Computed values

Q: What does DFT (r2SCAN) give for orthorhombic ditungsten nitride (Pnnm, #58)?
A: The room-temperature resistivity is 38.9 μΩ-cm.
Measurements on W2N (β, Fm-3m) find a resistivity of 71 μΩ cm (298 K).

Task: estimate the optB88-vdW result for monoclinic TaWZr2C4 (P2/m, #10).
Answer: E_f -0.71 eV per atom

Task: estimate the DFT (PBEsol) result for La6SnPbO4 (Cmmm).
Answer: E_f -2.23 eV per atom

Q: What does optB86b-vdW give for Al3AsSb2 (P3m1)?
A: The E_f is -0.24 eV per atom.

Q: What does DFT (r2SCAN) give for cubic MgIr2In (Fm-3m, #225)?
A: The near-Fermi-level density of states (DOS, window half-width ≈ 0.2 eV) is 0.263 states/eV per atom, the avg. Fermi velocity v_F is 9.803 10⁵ m/s, the orientationally averaged unscreened plasma frequency is 6.532 eV and the directionally averaged resistivity–mean free path product is 11.52 10⁻¹⁶ Ω m².

Task: estimate the hybrid DFT (HSE06) result for wurtzite SiGe (P63mc) (-2.4% biaxial strain in the (0001) plane).
Answer: theoretical minimum direct band gap 1.607 eV

Task: estimate the DFT (r2SCAN) result for tetragonal ScNb2Mg (P4/mmm, #123).
Answer: bulk resistivity × MFP, c direction 13.40 10⁻¹⁶ Ω m²

Q: What does DFT (LDA) give for hexagonal Ti5Nb (P6/mmm, #191)?
A: The theoretical bandgap is 0.00 eV.

Task: estimate the DFT (PBEsol) result for orthorhombic HfMoGe (Pnma, #62) (+1.5% equibiaxial strain in (100)).
Answer: average volume per atom 17.0 Å³/atom

Task: estimate the WC result for C11b molybdenum digermanide.
Answer: near-Fermi-level density of states (DOS, window half-width ≈ 0.2 eV) 0.263 states/eV per atom and avg. Fermi velocity v_F 3.912 10⁵ m/s

Q: What does DFT (PBEsol) give for orthorhombic Al5P3Se3 (Pmm2, #25)?
A: The polycrystalline shear wave velocity is 3.103 km/s and the Debye temperature from elastic constants is 365.6 K.

Q: What does PET-MAD-S 1.6 (machine-learned potential) give for rhombohedral YInSTe (R3m, #160) (remark: without LO-TO splitting)?
A: The maximum zone-center phonon frequency (no LO-TO splitting) is 231 cm^-1.

Task: estimate the DD-PBE0 result for CaCdSe2 (R-3m).
Answer: theoretical minimum direct band gap 2.433 eV

Q: What does DD-r2SCANH give for monoclinic RbTaSCl4 (C2, #5)?
A: The theoretical minimum direct band gap is 4.920 eV.

Task: estimate the GFN1-xTB (tight binding) result for Pt (Fm-3m) (+0.5% biaxial strain in the (110) plane).
Answer: strain energy -0.539 meV/atom and mean in-plane stress (negative in compression) -0.497 GPa

Q: What does MS-B86bl give for orthorhombic Ta3W (Cmcm, #63)?
A: The average volume per atom is 17.2 Å³/atom.